compound & symmetry & functional & computed band gap [eV] \\
\hline
TiWAl4 & Amm2 & revTPSS & 0.00 \\
Pb2TiSnO6 & I4mm & HSE & 4.07 \\